First-principles data

formula  symmetry  case  functional  remark  result
Ge7SSe7Sn  Pm  [001] axis strained by +1.5%, remaining dimensions unchanged  rVV10  -  reciprocal of the direction-averaged inverse hole effective mass 0.398 mₑ
LaLuAl2O6 (lanthanum lutetium aluminum oxide)  Fm-3m  -  DFT (PBE)  -  reciprocal of the direction-averaged inverse hole effective mass 0.790 mₑ
TiGe  P63/mmc  -  DFT (PBE)  -  electronic DOS g(E_F) 0.258 states/eV per atom; avg. Fermi velocity v_F 3.233 10⁵ m/s; isotropic shear modulus μ (Hill approximation) 16.88 GPa; E_Hill 47.36 GPa
Sr3NbTi2O9 (strontium niobium titanium oxide)  P4/mmm  -  DFT (PBEsol)  -  mean atomic volume 12.2 A^3/atom
CNNbV  P3m1  -  DFT (PBE)  -  mean atomic volume 10.1 A^3/atom
AgBiSe2 (silver bismuth selenide)  P4/mmm  -  WC  doubtful  avg. Fermi velocity v_F 3.906 10⁵ m/s
BaPbZr2O6 (barium lead zirconium oxide)  P4/mmm  [001] axis strained by +1.6%, remaining dimensions unchanged  PET-OMAD-S (machine-learned potential)  -  E_strain 3.336 meV per atom; uniaxial stress (tension positive) 4.530 GPa
MgO4Se  Cmcm  -  DFT (PBE)  -  crystal density 3.637 g cm⁻³; average nearest-neighbor distance ⟨d_NN⟩ 1.730 Å; lattice parameter a 5.499 Å; lattice constant b 8.342 Å; unit cell dimension c 6.658 Å; average Mg-site bond length (6 nearest neighbors) 2.131 Å